Computed values

[r2SCAN+U] NiZn2F6 [C2/m, No. 12]: theoretical volume deformation potential of the minimum direct band gap = 0.34 eV, logarithmic volume derivative of the magnetic moment = 0.01, bulk modulus = 83.4 GPa
[DFT-r2SCAN] Rb2Ge4O7 [P-3m1, No. 164]: theoretical volume deformation potential of the minimum direct band gap = -3.57 eV, bulk modulus = 48.4 GPa